Formula & Space group & Functional & Remark & Enthalpy of formation [eV atom⁻¹] \\
\hline
barium iron tantalate (Ba$_2$FeTaO$_6$) & P4/mmm & DFT-PBE & not the ground state & -2.59 \\